Computed values

Within SCAN, Sc-site Sn (SnSc) in ScGaO3 in R-3 (1 out of 8) is found to have a computed width of the largest electronic gap close to E_F of 2.741 eV and a computed E_gap (HOMO-LUMO) of 0.163 eV. Ge2SbAsTe5 in P3m1 was studied in hybrid DFT (HSE06) (remark: doubtful: the step to a band edge, which was taken from another method's bands, may not hold here), where its computed width of the largest electronic gap close to E_F equals 0.350 eV and its computed E_gap (HOMO-LUMO) equals 0.350 eV. Within DFT (r2SCAN), ZnHg8S3Te6 in P31m (remark: doubtful) is found to have a formation energy per atom of -0.20 eV per atom. the (11-20) AuGaSTe surface in R3m (slab thickness = 8.5 Å) was studied in MS2 (remark: doubtful: it includes the strain energy of another functional's geometry), where its specific surface energy equals 0.08 J/m^2.